First-principles data

Crystal & Space group & System & Theory & Result \\
\hline
Ti$_5$Te$_4$ & I4/m & pressurized to 1 GPa & LDA & electronic density of states near the Fermi level (within about 0.2 eV) 0.696 states/eV per atom \\
Hf$_4$Ti$_2$SiGe$_3$ & Amm2 & +2.4% axial strain along [100] at fixed cross-section & SOGGA & electronic density of states near the Fermi level (within about 0.2 eV) 0.877 states/eV per atom; energy difference ΔE with respect to the unstrained lattice 7.002 meV atom⁻¹; uniaxial stress σ (positive in tension) 5.402 GPa \\
TiTe & P-6m2 & - & HSE06 & electronic density of states near the Fermi level (within about 0.2 eV) 0.185 states/eV per atom; mean magnitude of the group velocity on the Fermi surface 2.563 10⁵ m/s \\
TiTaSnS6 & Cm & on the lattice of HfTaSnS6 & r2SCAN+rVV10 & electronic density of states near the Fermi level (within about 0.2 eV) 0.300 states/eV per atom \\